Ta4WMoRu2 (Amm2) / PET-OMAD-S (machine-learned potential) (remark: without LO-TO splitting) / top optical phonon: 245 cm-1
triclinic YLu2ScO6 (P1, triclinic) / PBEsol / density: 7.178 g/cm³ / mean distance to the nearest neighbour: 2.124 Å / lattice constant a: 6.442 Å / lattice constant b: 6.458 Å / lattice constant c: 6.460 Å / mean distance from the Lu site to its 6 nearest neighbours: 2.229 Å